Calculated properties

Q: What does r²SCAN+rVV10 give for W(110) on TiAl-ended Ti3AlC(001) (antiperovskite structure)?
A: The ideal work of separation (W_sep) is 4.06 J/m^2, the adhesion energy W_ad (capped at twice the metal's surface energy) is 4.06 J/m^2, the Young contact angle θ_Y is 87.8 deg and the interfacial distance is 2.18 angstrom.

Task: estimate the DFT-r2SCAN result for MgCd2S3 (Cmc21).
Answer: volume 24.4 Å3/atom